Crystal & Symmetry & Case & Method & Remark & Result \\
\hline
gaseous Zr(OMe)4(CO)⁻ & - & doublet, anion of: carbonyltetramethoxozirconium & ωB97X-D3(BJ) & - & largest oxygen–zirconium–oxygen bond angle 161 degrees \\
Y on Hf's site near the interface of monoclinic HfO2(001) on amorphous SiO2 & - & 0.9 Å into the monoclinic HfO2 from interface 2, at a site bonded to 7 O & HSE & one site in one model; shallow levels aren't counted & thermodynamically stable charge state at E$_F$ = E$_{VBM}$ of monoclinic HfO$_2$ 1 e; stable charge with the Fermi level at the CBM of monoclinic HfO$_2$ -1 e \\
amorphous In-Ga-Zn oxide (In:Ga:Zn = 2:1:1) & - & In atom (bonded to 5 O at 2.08 to 2.18 Å), defect-free, quenched sample 3 & r²SCAN with semicore states & such values missed their lab check, which had only other elements; a learned potential made the glass & ¹¹⁵In C_Q -170 MHz \\
gas-phase reaction Al(iPr)3 + NH3 → Al(iPr)2(NH2) + C3H8 & - & - & ωB97M-V//PBE0-D3(BJ) & not checked against measurements; the barrier from the reactants' complex may be much higher & apparent enthalpy barrier of the single step at 298 K, relative to infinitely separated reactants 1.4 kJ mol⁻¹; ΔG^‡ at 298 K, 1 bar for one step, referenced to isolated reactants 52 kJ mol⁻¹; ΔG^‡ at 500 K, 1 bar for one step, referenced to isolated reactants 86 kJ mol⁻¹; ΔG^‡ at 700 K, 1 bar for one step, referenced to isolated reactants 118 kJ mol⁻¹ \\
free pair of neutral potassium and platinum atoms & - & spin-polarized (unrestricted), lowest state found & scalar-relativistic r²SCAN & - & net number of unpaired electrons at 0.3 Å 1; net number of unpaired electrons at 0.35 Å 1; net number of unpaired electrons at 0.4 Å 1; net number of unpaired electrons at 0.45 Å 1; net number of unpaired electrons at 0.5 Å 1; net number of unpaired electrons at 0.6 Å 1 \\
tetragonal P42/nmc phase of HfO$_2$ with Sc on 6.25% of the cation sublattice, 1.56% of O sites vacant for charge compensation and a further 3.12% vacant without compensation & - & unstressed, disorder represented by a single Hf$_{30}$Sc$_2$O$_{61}$ quasirandom cell & r²SCAN & the same calculation in r2SCAN+rVV10 missed its lab check; the tetragonal cell is distorted, and is tetragonal only on average & average clamped static dielectric constant 26.5; smallest principal component of the clamped static dielectric tensor 20.2; median principal value of the static relative permittivity tensor, constant strain 27.3; ε$_{max}$^S (static, largest principal value) 31.9 \\
columbium carbide (NbC) & Fm$\bar{3}$m & copper diffusion via vacancies, Nb-site substitutional–vacancy pair, vacancy also on the Nb site & r²SCAN & - & Bader charge on Cu in the most stable configuration 0.66 e; magnetic moment of Cu in the lowest-energy state 0.0 μB; ΔV$_{rel}$ (ground state) -4.1 Å^3; d$_{min}$(Cu-C) in the lowest-energy configuration 2.10 angstrom \\
Lu$_2$MgGe$_2$ & P4/mbm & structure optimized with r2SCAN & LAK & - & (ρ₀λ)_a, constant mean free path 41.5 ×10⁻¹⁶ Ω m²; ρλ along the c axis at constant λ 21.9 ×10⁻¹⁶ Ω m²; product of bulk resistivity and electron mean free path ρ$_{0λ}$ (constant λ, conductivity averaged over directions) 32.0 ×10⁻¹⁶ Ω m² \\
B20 cobalt monosilicide & P2$_1$3 & indium-on-cobalt substitution & RPBE & not checked against measurements & lowest principal elastic dipole moment (positive sign: defect expands the lattice) 17.9 eV; median of the three elastic dipole tensor eigenvalues (positive when the crystal tends to expand) 17.9 eV; maximum eigenvalue of the elastic dipole tensor P$_{ij}$ (positive = expansive) 22.7 eV \\
gas-phase EI fragmentation BCl$_2$(OH) + e⁻ → [BCl(OH)]⁺ + Cl + 2e⁻ & - & - & r²SCAN-D4//ωB97X-D3(BJ) & not checked against measurements & thermochemical threshold E$_{th}$(0 K) 12.21 eV \\
formation of the GeHI⁺/H⁻ ion pair in electron collisions with free GeH$_2$I molecules & - & - & CCSD(T)//ωB97X-D3(BJ) & not checked against measurements & thermochemical threshold E$_{th}$(0 K) 10.16 eV \\
carborundum (SiC) & P6$_3$mc & (6,2) 2SSF on (0001), 4H, Zhdanov sequence towards the Si face, in-plane biaxial tension, strain 2% & HSE06 on r²SCAN geometries & not checked against measurements & fault energy per unit area -10.0 mJ/m² \\
an adlayer of NH2 on Al/Co-terminated CoAl(110) & - & 0.91 nm² cell & optB88-vdW//rev-vdW-DF2 & not checked against measurements; the program warned about an electronic state & average formation energy per adsorbate with respect to NH$_3$ and H$_2$ gases, 6.6 adsorbates/nm² -0.58 eV \\
a-InGaO (In:Ga = 1:2) & - & Ga atom (bonded to 6 O at 1.92 to 2.14 Å), quenched, defect-free, sample ID 1 & HSE06 on r²SCAN geometries & such values missed their lab check; a learned potential made the glass & quadrupole interaction constant C_Q of the ⁷¹Ga nucleus -14.6 MHz \\
wurtzite-type AlN with zinc substituted on 8.33% and zirconium on 8.33% of the cation sites & - & unstressed, disorder represented by a single Al$_{40}$Zn$_4$Zr$_4$N$_{48}$ quasirandom cell & r²SCAN+rVV10 & - & CN_eff(N) 3.9; average bond length of N 1.913 angstrom \\
gaseous Ru(CO) & - & name: carbonylruthenium & B2GP-PLYP-D3(BJ)//ωB97X-D3(BJ) & not checked against measurements & vertical ionization potential 7.85 eV; adiabatic ionisation energy 7.68 eV; vertical EA 0.96 eV \\
perovskite CaTiO$_3$ with 1 Al substituting for Ti and 1 H interstitial per 8 formula units & - & most favorable arrangement found, P1 symmetry, no external stress & GGA-PBEsol & not checked against measurements & lowest zone-centre optical mode frequency (41-atom cell, LO–TO splitting neglected) 60 1/cm; highest Γ-point optical phonon frequency (41-atom cell, without LO-TO splitting) 3263 1/cm \\
the gas-phase dissociative ionization e⁻ + WCl → W + Cl⁺ + 2 e⁻ & - & - & CCSD(T)//ωB97X-D3(BJ) & not checked against measurements; a ground state's spin is unsure & thermochemical threshold E$_{th}$(0 K) 17.04 eV \\
aqueous Si-Si bond oxidation reaction Si(SiH$_3$)$_2$(OH)-SiH$_3$ + H$_2$O$_2$ (cluster model of silicon) & - & reactants plus 2 explicit H2O, etchant conc. 1 M, multistep oxidative route & LC-ωPBE-D3(BJ)/SMD//B3LYP-D4 & this method missed its lab check; in ωB97M-V/SMD it lies below a neighboring minimum, so is no barrier from that side & ΔG$_{TS1}$ vs. isolated reactants (Si–O bond making plus 2 H transfers, T = 25 °C) 94.7 kJ mol⁻¹ \\
gas-phase reaction CH3N(CH3)CH2C(CH3)O → CH3C(CH2)O + N(CH3)2 & - & - & a collision-limit estimate on ωB97M(2)//PBE0-D3(BJ) with Lindemann falloff & not checked against measurements & decadic logarithm of the maximum rate coefficient in s⁻¹ at 300 °C in 100 Pa of N$_2$ -8.0 \\
polar Pca2₁ HfO$_2$ containing Sm on 12.5% of cation sites together with compensating O-site vacancies on 3.12% of O sites & - & fully relaxed, one Hf$_{28}$Sm$_4$O$_{62}$ special quasirandom structure (SQS), single-domain, x_1 along the long axis and x_3 along P, with P referenced to fluorite & HSE & not checked against measurements & piezoelectric tensor component e$_{33}$ -0.83 C/m²; piezoelectric tensor component e$_{31}$ -0.84 C/m²; piezoelectric tensor component e$_{32}$ -1.07 C/m²; piezoelectric tensor component e$_{15}$ 0.01 C/m²; piezoelectric tensor component e$_{24}$ 0.56 C/m² \\
gas-phase reaction Sb(NEt2)3 → Sb(NEt2)2 + NEt2 & - & - & r²SCAN-D4//PBE0-D3(BJ) & not checked against measurements & reaction enthalpy for bond cleavage at 298 K 200.1 kJ mol⁻¹ \\
a-SiO$_2$ with a surface OH coverage of 4.1 per nm² & - & RuO4 adsorbed on a full inhibitor layer of octylphosphonic acid (bound by OctPO3H2 + OH* → PC8H18O3* + H2O; 4.1 per nm²), less one molecule per cell,, 1.45 nm² surface unit cell, gas-phase pressure of 10 Pa & transition-state theory on r²SCAN+rVV10 & not checked against measurements; one patch of a glass that a learned potential made; the reference layer relaxed to a lower form; the slab has a lower form; with estimated vibrations & log10 θ$_{mol}$,eq (fractional, non-reactive) at 250 °C -6.4 \\
ZrO$_2$:La,Al (antipolar Pbca, La = 3.12% of cations, Al = 3.12% of cations, compensating V_O = 1.56% of O sites) & - & unstressed, disorder represented by a single Zr$_{30}$LaAlO$_{63}$ quasirandom cell & r²SCAN & not checked against measurements & ΔE relative to the polar Pca2_1 phase -12.9 meV per formula unit \\